Compound; Space group; Case; Method; Remark; Energy of formation [eV/atom]
Al4TeSeO2; -; nanosheet; PBEsol+D3(BJ); doubtful: it includes the strain energy of another functional's geometry; -1.1
Ge4Bi3SbSe10; Pm; -; PET-OMat-S (machine-learned potential); -; -0.3
HfWO4; P21/c; -; GGA-PBE; doubtful: it includes the strain energy of another functional's geometry; -2.5
Ta2LuYO8; P2; -; r²SCAN; doubtful: it includes the strain energy of another functional's geometry; -3.5
normal spinel Ga2MgO4; -; -; SevenNet-l3i5 (machine-learned potential); -; -2.1
HfSi2N4; P21/m; -; PET-OMat-S (machine-learned potential); -; -1.2
TiZrBiNaO6; Cm; -; LAK; doubtful: it includes the strain energy of another functional's geometry; -2.7
Sn5S4Se6; P-3m1; -; r2SCAN+rVV10; doubtful: it includes the strain energy of another functional's geometry; -0.5
Si3GeN4O2; P1; -; GGA-PBE; -; -1.3
AlIn3Ga2Se6; -; sheet; LAK; doubtful: it includes the strain energy of another functional's geometry; -0.7
W2MoHf3N6; P3; -; r²SCAN; doubtful: it includes the strain energy of another functional's geometry; -1.2
ZnCd2S3; C2; -; PET-OMat-S (machine-learned potential); -; -0.7